Formula & Case & Functional & Remark & ¹⁷O quadrupolar coupling constant C_Q [MHz] & Quadrupolar asymmetry \\
\hline
amorphous InGaZnO4 & O atom (neighbours Zn at 1.91 Å (which has 4 O), Zn at 2.06 Å (5 O), In at 2.15 Å (5 O), In at 2.35 Å (6 O); 1.79 Å from the defect) at an O vacancy (charge +2; the missing O was bonded to 1 In, 1 Ga and 1 Zn; nearest metals In at 2.1 Å, Ga at 2.3 Å, Zn at 2.4 Å, In at 3.0 Å and In at 3.4 Å) & DFT-r2SCAN & such values missed their lab check; a learned potential made the glass & 2.45 & 0.67 \\